DFT results

- RbTiP2O7 (space group P2_1/c, #14): r2SCAN+U band-gap shift per unit pressure -6.2 meV/GPa, calculated hydrostatic deformation potential of the gap (dE_g/dlnV) 0.34 eV, calculated derivative of the smallest direct gap with respect to ln V 0.34 eV, logarithmic derivative of the magnetic moment with respect to volume 0.04, bulk modulus of elasticity 54.0 GPa